First-principles data

formula; space group; system; theory; mean distance from N to 2 C neighbours (for the defect's N) [Å]; bond length B-N (at the defect) [Å]
carbon; Fd3̄m; nitrogen–boron defect pair (N_C–B_C), charge state -1, Cs symmetry; PBEsol at r2SCAN's lattice; 1.452; 1.519